slab model of the monoclinic HfO₂ (001) surface (P21/c, free-standing, 6 cation layers), 2×1 cell, bare, doped with 2 N for O and 1 O vacancy per 53 Å² cell, dopants in the middle layers; LDA on r²SCAN+rVV10 geometries (remark: not checked against measurements); solution energy with NH₃ consumed and H₂O released 3.299 eV per N; absolute change in vacuum-level offset upon doping 0.12 eV
interstitial H in a non-crystalline In-Ga-Zn mixed oxide (In:Ga:Zn = 2:3:1 by moles of metal), realization no. 6 of the 174-atom cell; HSE06 hybrid DFT (remark: a learned potential made the glass; not checked against measurements; the RPA puts such levels lower in energy); E_CBM − ε(+1/-1) for the lowest-energy site at each q (hydride only at q = -1) -0.68 eV; (+1/-1) charge transition level below the conduction band minimum, between the most stable site of each charge state -0.21 eV
aqueous etching reaction in which HF acts with H₃PO₄ to split the Si–N bond of Si(NH₂)₃-NHSiH₃ (a model cluster for Si3N4), extra explicit H2O: 3, etchant: 1 mol/L, preassociated, mechanism: associative; ωB97M-V/C-PCM//B3LYP-D4 (remark: this method missed its lab check; the change with temperature is unreliable; probably overstates the barrier, as another protonated group would leave first; ωB97M-V's Si-N barriers are far below those from measured etch rates); log10(k_Eyring/s⁻¹) per bond at 80 °C with 1 mol/L pre-associated etchant -2.8; log10(k_Eyring/s⁻¹) per bond at 160 °C with 1 mol/L pre-associated etchant 0.3
cubic Sc2O3 (space group Ia-3), W on Sc's site, on the 8a site with 6 O neighbours at a mean 2.12 Å; DD-RSH-CAM (remark: spin-orbit coupling matters here, and is left out; less sure for a partly filled d or f shell; the host's gap may be too wide); ε(3+/2+) − Ev 3.30 eV; Ec − ε(3+/2+) 3.97 eV; ε(2+/+) − Ev 4.11 eV; Ec − ε(2+/+) 3.17 eV; ε(+/0) − Ev 4.72 eV; Ec − ε(+/0) 2.55 eV
IrF₆(ads) on Ir(211); detailed balance with unit sticking on rev-vdW-DF2 (remark: this method missed its lab check on binding energies; some starts fell apart, so it may be short-lived); log10 of the desorption rate constant in s⁻¹ at 200 °C -14.2; log10 of the desorption rate constant in s⁻¹ at 300 °C -8.9; log10 of the desorption rate constant in s⁻¹ at 400 °C -5.2
near-interfacial N-centered dangling bond in Al₂O₃-on-Al₀.₂₅Ga₀.₇₅N(0001) (back-bond atoms: 2 Ga, 1 Al), 1.1 Å into the Al0.25Ga0.75N from interface 2, the N face, (000-1), of Al0.25Ga0.75N against Al2O3, total charge +1, reaction: among the atoms of N-H + H on an anion, a step that breaks N-H and O-H and forms N-H and O-H; HSE06 hybrid DFT (remark: one path at one site in one model; not checked against measurements); energy of the initial structure minus the summed energies of a lone neutral dangling bond, a gas-phase H₂ molecule and a hole at the Al₀.₂₅Ga₀.₇₅N VB maximum -3.78 eV; relative energy of the final state (zero = isolated neutral dangling bond + H₂ gas + hole at EV of Al₀.₂₅Ga₀.₇₅N) -3.78 eV
gas-phase reaction AlH2(dmap) → AlH(CH3N(CH3)CH2CH(CH2)O) + H2, dmap: 1-dimethylamino-2-propoxide; optB88-vdW//PBE0-D3(BJ) (remark: the same calculation in ωB97M-V missed its lab check on main-group barriers); single-step activation enthalpy at 298 K 237.8 kJ mol⁻¹
amorphous In-Zn oxide (In:Zn = 2:1), In atom (bonded to 5 O; to 6 O without the defect; 2.91 Å from the defect) at interstitial H (charge +1; as a hydroxyl; nearest metals Zn at 2.4 Å, In at 2.7 Å, In at 2.7 Å, Zn at 2.8 Å and In at 2.9 Å); r2SCAN meta-GGA (remark: such values missed their lab check, which had only other elements; a learned potential made the glass; includes a lasting rearrangement of the glass); ¹¹⁵In NMR quadrupolar coupling parameter C_Q 278 MHz; quadrupolar asymmetry parameter ηQ 0.55
amorphous In2O3, O atom (neighbours In at 2.06 Å (which has 5 O), In at 2.17 Å (5 O), In at 2.23 Å (5 O), In at 2.45 Å (6 O)), defect-free, quenched sample 2, 1 eV broadening, energy scale calibrated to ZnO's measured peak; r²SCAN with half a core hole (remark: not checked against measurements; a learned potential made the glass); O K-edge absorption intensity at the top of peak 1 of 3 (as a cross section) 1.15 Mb; absolute height of the 2nd of 3 peaks in the oxygen K-edge absorption spectrum 1.26 Mb; O K-edge XANES intensity at the top of peak 3 of 3 (as a cross section) 0.41 Mb
non-crystalline In–Ga–Zn oxide with [In]:[Ga]:[Zn] = 1:2:1, O atom (bonded to 2 Ga and 1 Zn; 3.37 Å from the defect) at an O vacancy holding one H (charge +1; as H on metal; the missing O was bonded to 1 In and 2 Ga; nearest metals Ga at 1.9 Å, In at 2.0 Å, Ga at 2.9 Å, In at 3.1 Å and Zn at 3.3 Å); r2SCAN meta-GGA (remark: not checked against measurements; a learned potential made the glass; includes a lasting rearrangement of the glass; without the cell's charged background, about 0.2 eV higher per unit of positive charge; with the core hole its sign may differ); initial-state oxygen 1s core-electron binding energy minus its mean value in the film without defects 0.06 eV; initial-state O 1s core-level binding energy shift relative to the same atom in the defect-free structure -0.06 eV
(010)-oriented monoclinic ZrO₂ between two (001)-oriented TiN electrodes with O added at an areal density of 5.5 nm⁻², O atom (bonded to 1 Al at 2.00 Å and 5 Ti at 2.23 to 2.38 Å; bonded to the added Al; in the electrode's outer plane) at Al on N's site (2.0 Å into the monoclinic ZrO2(010) from the electrode's outer plane) in a stack; r²SCAN ΔSCF (remark: atoms' shifts narrowly missed their lab check; one small model of the interface; includes a wider rearrangement of the stack; atoms move off their sites); defect-induced shift in the O 1s binding energy of the same atom 1.11 eV
Ni₃Si (space group Pm3̄m), oxygen displaced off-center from the nickel lattice site; DFT (PBEsol) (remark: not checked against measurements); ΔEf relative to the most stable O site (Ni-rich limit set by E_f = 0 for a native defect) 0.44 eV; ΔEf relative to the most stable O site (Si-rich limit set by E_f = 0 for a native defect) 0.00 eV; E_f − E_f,min for O sites at mid-range chemical potentials 0.10 eV
4H-SiC(0001), with one H on each top Si atom, reaction Si-H* + Si2Cl6 → Si-Si(SiCl3)Cl2* + HCl (ligand exchange on a hydrogen-ended surface; SiCl3 = trichlorosilyl), periodic cell with a 0.98 nm² cross section; transition-state theory on RPBE//r²SCAN+rVV10 (remark: not checked against measurements; on the hexagonally stacked one of this polytype's two terraces); log10 of the reaction rate per free site (s⁻¹) from the gas phase at 1 Torr and 100 °C -57.3; log10 of the reaction rate per free site (s⁻¹) from the gas phase at 1 Torr and 200 °C -45.0; log10 of the reaction rate per free site (s⁻¹) from the gas phase at 1 Torr and 300 °C -37.0; log10 of the reaction rate per free site (s⁻¹) from the gas phase at 1 Torr and 400 °C -31.3
a-Ga-Zn-O (cation ratio Ga:Zn = 2:1), Ga atom (bonded to 4 O at 1.80 to 1.93 Å), defect-free, melt-quenched sample 1; r²SCAN with semicore states (remark: such values missed their lab check; a learned potential made the glass); C_Q(⁷¹Ga) 18.6 MHz
the reaction SiIOH* → SiOH* + I* on Si-terminated Mo3Si(110); optB88-vdW//rev-vdW-DF2 (remark: the same calculation in rev-vdW-DF2 missed its lab check); reaction barrier measured from the adsorbed reactant 0.15 eV
non-crystalline In–Ga–Zn oxide with [In]:[Ga]:[Zn] = 2:1:3, Zn atom (bonded to 4 O; 2.74 Å from the defect) at interstitial H (charge +1; as a hydroxyl; nearest metals Zn at 2.3 Å, Zn at 2.3 Å, Zn at 2.7 Å, Zn at 2.7 Å and Ga at 2.8 Å); LAK on r²SCAN geometries (remark: such values missed their lab check; a learned potential made the glass); ⁶⁷Zn NQCC (C_Q) -17.1 MHz
alpha-Al₂O₃, Zr replacing Al, charge 0, spin 1/2, about C1 symmetry, nucleus: Zr with 6 O at 1.99 to 2.19 Å, part of the defect and with the most spin; DD-PBE0 on HSE06 geometries; spin density integrated over the atom's Voronoi cell 0.707 electrons
gaseous SiH2(OSiMe3)⁺, singlet, cation of: dihydrido(trimethylsiloxo)silicon; ωB97X-D3(BJ); zero-point energy 3.613 eV
Mn substituting for Al at the Σ3 (111)[1-10] symmetric tilt grain boundary in CsCl-type NiAl, 3.52 solute atoms per nm²; r2SCAN meta-GGA; minimum Mn–Ni separation 2.63 Å; minimum Mn–Al separation 2.89 Å; Bader-analysis charge state of the manganese solute (negative = electrons gained) 0.67 e; expansion normal to the boundary relative to the clean boundary 0.01 Å; m_Mn, magnetic moment of the Mn solute 3.84 Bohr magnetons
a-InGaZnO₄ obtained at a quenching rate of 270 K ps⁻¹, Ga atom (with a share of the trapped electrons; neighbours O at 1.83, 1.84 and 1.91 Å; nearest metal Ga at 2.45 Å; 1.44 Å from the defect) at an O vacancy (charge 0; the missing O was bonded to 1 In and 2 Ga; nearest metals Ga at 1.4 Å, Ga at 1.5 Å, In at 2.3 Å, In at 3.3 Å and In at 3.7 Å); HSE06 on r²SCAN geometries (remark: such values missed their lab check; a learned potential made the glass; includes a lasting rearrangement of the glass; the sign means little, as η is near 1); C_Q(⁷¹Ga) 18.6 MHz; quadrupolar asymmetry parameter ηQ 0.87
wurtzite Al0.67Sc0.33N with Lu on 8.33% of the cation sites, stress-free, one quasi-random Al28Sc16Lu4N48 cell, uniform polarization reversal through the layered hexagonal structure; DFT (PBEsol) (remark: the same calculation in r2SCAN+rVV10 missed its lab check; real films switch at far lower fields); homogeneous-switching coercive field from the path's steepest slope, forward 7.7 MV/cm; Ec,int from the path's maximum slope, backward direction 7.4 MV/cm
Si(111):H with one H per top Si, etch step (*Si)GeI3 + I2(g) → *SiI + GeI4(g) (I2 breaking the last Ge-Si back bond), lateral cell area of 1.15 nm²; rev-vdW-DF2//r²SCAN+rVV10 (remark: not checked against measurements); reaction energy ΔE = E(separated products) − E(separated reactants) -1.01 eV
nonpolar Pbcn phase of HfO₂ with 3.12% cation-site Gd and 1.56% anion-site F substitution, 0 GPa, Hf₃₁GdO₆₃F quasirandom supercell, single configuration; r²SCAN+rVV10 (remark: not checked against measurements); total energy relative to the ferroelectric orthorhombic phase (Pca21) 71.5 meV per formula unit
K + Cr system (two neutral atoms in free space), lowest-energy state found, with respect to the isolated atoms; scalar-relativistic MP2 (remark: not checked against measurements); interaction potential at an internuclear distance of 0.5 Å 909.5 eV; interaction potential at an internuclear distance of 0.6 Å 532.8 eV; interaction potential at an internuclear distance of 0.7 Å 304.7 eV; interaction potential at an internuclear distance of 0.8 Å 177.3 eV; interaction potential at an internuclear distance of 0.9 Å 112.1 eV; interaction potential at an internuclear distance of 1 Å 75.14 eV
the reaction CH2CC* + O* → CHCC* + OH* on Ru(0001); RPBE//rev-vdW-DF2; Ea relative to separately adsorbed reactants 1.74 eV
one N2 molecule on free-standing monolayer h-BN with a ten-atom hole (two fused rings) whose 8 rim atoms each carry one H, the relaxed defect's two sides differ, and one is called the upper; rev-vdW-DF2 on r²SCAN+rVV10 geometries (remark: r2SCAN+rVV10 missed its lab check on the few such cases measured); adsorption energy (in its physisorption well on the upper side, negative if bound) -0.110 eV; adsorption energy (in its physisorption well on the way out below, negative if bound) -0.130 eV
a-In-Zn-O (cation ratio In:Zn = 1:5), O atom (bonded to 1 In and 3 Zn; 3.41 Å from the defect) at interstitial H (charge +1; as a hydroxyl; nearest metals Zn at 2.5 Å, Zn at 2.5 Å, Zn at 2.5 Å, Zn at 2.6 Å and Zn at 2.7 Å); r2SCAN meta-GGA (remark: not checked against measurements; a learned potential made the glass; without the cell's charged background, about 0.2 eV higher per unit of positive charge; with the core hole its sign may differ); initial-state oxygen 1s core-electron binding energy minus its mean value in the film without defects 0.31 eV; initial-state O 1s core-level binding energy shift relative to the same atom in the defect-free structure 0.13 eV
(0001)-oriented alpha-quartz SiO₂ substrate with 9.7 geminal surface hydroxyls per nm², ordered monolayer of the silanetriol C6H8O3Si (O-H* + R-Si(OH)3 → O-Si(OH)2R* + H2O, R = phenyl), coverage 4.87 molecules nm⁻², 2 per surface cell; r²SCAN+rVV10 on rev-vdW-DF2 geometries (remark: this kind of calculation missed its lab check; such changes were mostly too negative; the silanes aren't cross-linked; includes a rearrangement of the surface); ΔΦ (vacuum level shift, no band bending) -1.86 eV
Rh atom occupying an Ti site in amorphous Ti₄₂C₁₇N₄₁, mean value over the sites sampled; RPBE on r²SCAN geometries (remark: not checked against measurements; a learned potential made the glass; sites were chosen for an easy hop of the host's atom); binding energy with an adjacent titanium vacancy, positive when binding is favorable -0.01 eV; vacancy-mediated migration barrier into an adjacent Ti vacancy 1.00 eV; activation energy of the vacancy hop relative to that of Ti itself (difference in barriers minus vacancy binding) -0.23 eV
gaseous Hf(OH)2⁺, doublet, cation of: dihydroxohafnium; ωB97X-D3(BJ); net Hirshfeld charge on the Hf atom 1.16 e; Hirshfeld charge on each OH ligand -0.08 e; Hirshfeld Nα − Nβ for the Hf atom 0.97; ρ_spin per OH ligand (Hirshfeld) 0.01
NiSi(010) slab with one N atom substituted at the Ni site 5.0 Å below its Ni/Si-terminated surface, off-site relaxation of N, indices for a cell with b < a < c; RPBE on rescaled rev-vdW-DF2 geometries (remark: the same calculation in rev-vdW-DF2 missed its lab check on pure metals); substitutional formation energy E_f (μ_N from gaseous NH₃ minus 3/2 H₂, μ_Ni from ferromagnetic solid Ni) 3.23 eV
single Bi adatom on a freestanding 1T-HfSe₂ monolayer; HSE06 hybrid DFT (remark: such sites, shapes and spins missed their lab check); h_Bi above the outer atomic plane (q = +1) 2.60 Å; Bader partial charge on the Bi atom, cell charge +1 0.56 e; μ_spin, net, at charge 0 1 Bohr magnetons; nearest-neighbor distance of the Bi atom (to Se) in the 0 charge state 2.65 Å; h_Bi above the outer atomic plane (q = 0) 1.89 Å; Bader partial charge on the Bi atom, cell charge 0 0.32 e